Computed values

compound	symmetry	case	functional	ionization energy [eV]
In3Al2PSb4	Cm	(010) surface, 4.4 Å film	GGA-PBEsol	5.04
SrSn2As2	R-3m	(11-20) surface, 6.3 Å film	HSE	4.11
orthorhombic Cl₃K₂Tl (001)	Immm	20.0 Å thick layer	HSE	5.64
CdSn3Se4	R-3m	(10-10) surface, 6.0 Å film	GGA-PBEsol	4.78